First-principles data

Q: What does r²SCAN+rVV10 give for the etch step (*Ge)2(*SiCl)GeCl → the surface without it + GeCl2(g) (GeCl2 leaving, with its neighbour's Cl; once the site has reacted with 1 Cl2) on bare Si0.5Ge0.5(100), with buckled dimers (p(2×2)) (1.22 nm² cell) (remark: for the first to leave a perfect terrace; one random arrangement of the alloy)?
A: The Δμ_⊥ per cell (outward positive, post-step minus pre-step surface, any gas product gone) is 0.26 e Å.